First-principles data

ωB97M-V/SMD//B3LYP-D4 with 12 explicit outer waters gives the aqueous equilibrium [Hg(NO3)(H2O)5]⁺ + NO3⁻ ⇌ [Hg(NO3)2(H2O)4] + H2O (ligand, in any protonation state: nitrate) (remark: this method missed its lab check; the method's mean absolute error on like measurements is 2.5 log units) a base-10 logarithm of the binding constant K at 25 °C of -2.2 and a standard Gibbs free energy of reaction at 25 °C of 12.6 kJ/mol. r2SCAN-D4/SMD//B3LYP-D4 with 12 explicit outer waters predicts that the reaction of [Sn(C₂H₈NO)(OH)(H₂O)₂]²⁺ with C₂H₇NO in water to give [Sn(C₂H₈NO)₂(OH)₂]²⁺ and H₂O (ligand, in any protonation state: ethanolamine) (remark: the same calculation in ωB97M-V/SMD missed its lab check; the method's mean absolute error on like measurements is 2.9 log units) has a base-10 logarithm of the binding constant K at 25 °C of 1.5.